Crystal; Space group; Theory; Maximum atom-resolved spin moment [μB]
FeZrVO6; #12; r²SCAN; 4.080